Computed values

We ran harmonic transition-state theory on r2SCAN+rVV10//rev-vdW-DF2 on the reaction AlH(CH3)2* → Al(CH3)2* + H* on Al-terminated γ-TiAl(110) precovered with 17.5 Al per nm² (in-plane cell area 1.37 nm²) (remark: the same calculation in rev-vdW-DF2 missed its lab check on clean surfaces' barriers; an adsorbed state may be short-lived; the slab's lower magnetic state isn't used) and found that its base-10 logarithm of the forward reaction rate constant in s⁻¹ at 200 °C is 8.2, its base-10 logarithm of the forward reaction rate constant in s⁻¹ at 300 °C is 9.2, its base-10 logarithm of the forward reaction rate constant in s⁻¹ at 400 °C is 10.0 and its 300 °C reverse rate constant per site at unit coverages, log10(k/s⁻¹) is 11.5.